At the DD-PBE0 on HSE06 geometries level, the Si_As-Ga_As complex in zinc-blende gallium arsenide (charge +1, spin 1, about Cs symmetry, nucleus: As with 4 Ga at 2.43 to 2.47 Å, 4.03 Å from the atom with the most spin, mean of 2 alike) (remark: the ground state is unsure) shows a CQ(⁷⁵As) of 17.8 MHz and an integrated spin magnetization in the atom's Voronoi volume of 0.052 electrons.